Formula & Symmetry & Case & Functional & Surface energy [J/m2] \\
\hline
MgNiMnF6 & Pmn21 & (110) surface & r²SCAN+U & 0.75 \\